Crystal; Symmetry; Method; Result
MnCu4Zn3; R-3m; DFT-r2SCAN; volume 12.6 Å³/atom
Ca2TeI2; R-3m; r2SCAN+rVV10; "mean Bader basin volume (Ca) 14.6 Å³; mean Bader basin volume (Te) 49.0 Å³; mean Bader basin volume (I) 52.7 Å³"